DFT results

Within r2SCAN, Ba3TcO6 in C2/m is found to have an energy of formation of -2.51 eV per atom. Within r2SCAN, rhombohedral Fe9Hf2Zr(10-14) in R-3m is found to have a surface energy of 2.64 J/m². Within r2SCAN, interstitial Cu in InAlO2 in R-3m (remark: may include the filling of a band) is found to have a binding energy of one added Cu atom of -2.80 eV. Within r2SCAN, rhombohedral AsSY2 in R-3m is found to have a resistivity times mean free path of 17.3 10⁻¹⁶ Ω m², a resistivity times mean free path, along the best axis of 15.7 10⁻¹⁶ Ω m², a resistivity times mean free path, along the worst axis of 18.3 10⁻¹⁶ Ω m² and a spin polarisation of the current, negative for the minority spin of 0.00 %. Within r2SCAN, hexagonal BaCF2O3Zn in P63/m is found to have a bulk modulus of 70 GPa. Within r2SCAN, tetragonal AgS4TlZn2 in I-42m is found to have a bulk modulus of 66 GPa. monoclinic C4IrSc3(010) in C2/m was studied in r2SCAN, where its work function equals 1.99 eV. monoclinic Al15Cu8O32Sb in C2/m was studied in r²SCAN+U, where its bulk modulus equals 196 GPa. Within r²SCAN+rVV10, tetragonal GeO4Zr in I41/a is found to have a shear modulus of 100 GPa and a Young's modulus of 262 GPa. Within r2SCAN, rhombohedral Al3Fe8 in R-3m is found to have a volume of 12.1 Å³ per atom. monoclinic B2Cu2SeTe3 in C2 was studied in r2SCAN, where its net moment equals 0.00 μB per atom. orthorhombic AlCuNi(001) in Cmcm (nonmagnetic calculation) was studied in r2SCAN, where its work function equals 4.78 eV.